formula & symmetry & system & functional & ¹³C isotropic hyperfine parameter a$_{iso}$ [MHz] & dipolar part of the ¹³C hyperfine interaction, (A∥ − A$_{iso}$)/2 [MHz] & Voronoi atomic spin population ρ [electrons] & l = 0 projected spin population in the atom's PAW sphere [electrons] & p-orbital spin population in the atom's PAW sphere [electrons] \\
\hline
4H-silicon carbide & P6$_{3}$mc & Ti–Be complex (Ti$_\text{Si}$–Be$_\text{Si}$), 4H polytype, charge -1, spin 1/2, on the hexagonal site of Si and the quasi-cubic site of Si, about C1 symmetry, nucleus: C with 4 Si at 1.88 to 1.90 Å, 2.96 Å from the atom with the most spin & HSE06 & 12.6 & 4.55 & 0.041 & 0.003 & 0.024 \\